{"compound": "BN", "space_group": "F-43m", "system": "Be on B's site next to C on N's site, charge -1, spin 1/2, about C3v symmetry, nucleus: B with 4 N at 1.53 to 1.58 Å, 4.08 Å from the atom with the most spin, mean of 3 alike", "method": "HSE06 hybrid DFT", "remark": "in a test radical the isotropic part was over 25% off the all-electron value", "smallest-magnitude ¹¹B A-tensor principal component [MHz]": 2.60, "¹¹B principal hyperfine component A2 (intermediate in magnitude) [MHz]": 2.80, "¹¹B principal hyperfine component Azz (largest in magnitude) [MHz]": 5.55, "core polarisation term of the ¹¹B isotropic HFCC [MHz]": -0.57}